{"compound": "the reaction Ti(CH3)Cl3* + H* → Ti(CH3)Cl2* + HCl* on Si-terminated C54-TiSi2(111) precovered with 17.6 H per nm²", "system": "1.36 nm² cell", "method": "rev-vdW-DF2", "remark": "this method missed its lab check on clean surfaces' barriers; the surface itself rearranges; the layer rearranges into a higher form than its reference, and a lower one may exist; it may split as it lands; the layer has a lower arrangement that the search missed; the barrier may be far too high, as the path may not begin at the reactant's lowest pose; the search may have missed a lower arrangement of the layer; may include a further rebuilding of the surface", "activation barrier from the separately adsorbed reactants [eV]": 3.11}
{"compound": "the reaction RhCl(CO)2* + H* → Rh(CO)2* + HCl* on Rh(100)", "method": "r2SCAN+rVV10//rev-vdW-DF2", "remark": "the same calculation in rev-vdW-DF2 missed its lab check; close to its periodic image, so may depend on the cell's size; the path's real top is probably higher; only an estimate, as no saddle converged; a reactant or product has no intact minimum", "activation barrier from the separately adsorbed reactants [eV]": 1.68}
{"compound": "reaction Al(CH3CH(CH2)CH3)* + H* → Al* + CH3CH(CH3)CH3* on Al-terminated D023-ZrAl3(110)", "method": "rev-vdW-DF2", "remark": "this method missed its lab check", "activation barrier from the separately adsorbed reactants [eV]": 1.80}
{"compound": "the reaction MoO2(acac)2* + H* → MoO2(acac)* + Hacac* on Mo(111)", "system": "Hacac: acetylacetone (enol), acac: acetylacetonate", "method": "rev-vdW-DF2", "remark": "this method missed its lab check; probably too high; only an estimate, as no saddle converged", "activation barrier from the separately adsorbed reactants [eV]": 1.03}
{"compound": "reaction Ir(C2H4)2(acac)* + O* → Ir(CH3C(O)CHC(CH2)O)(C2H4)2* + OH* on Ir(100)", "system": "acac: acetylacetonate", "method": "optB88-vdW//rev-vdW-DF2", "remark": "the same calculation in rev-vdW-DF2 missed its lab check", "activation barrier from the separately adsorbed reactants [eV]": 0.67}
{"compound": "surface step Si₂H₆* + I* → SiH₃SiH₂* + HI* on the Mo/Si-terminated (110) surface of tetragonal MoSi₂", "method": "optB88-vdW//rev-vdW-DF2", "remark": "the same calculation in rev-vdW-DF2 missed its lab check; an adsorbate has partly split", "activation barrier from the separately adsorbed reactants [eV]": 1.16}
{"compound": "Langmuir–Hinshelwood step H₂* + Cl* → HCl* + H* on Al-terminated Ni₂Al₃(101̄1)", "method": "r2SCAN+rVV10//rev-vdW-DF2", "remark": "the same calculation in rev-vdW-DF2 missed its lab check; the top lies below the separated reactants or products", "activation barrier from the separately adsorbed reactants [eV]": 1.41}
{"compound": "formation of CH₃CH(CH₃)CH₃* and Al* from Al(CH₃CH(CH₂)CH₃)* and H* on the Al/Ru-terminated (110) surface of RuAl", "method": "RPBE//rev-vdW-DF2", "activation barrier from the separately adsorbed reactants [eV]": 1.95}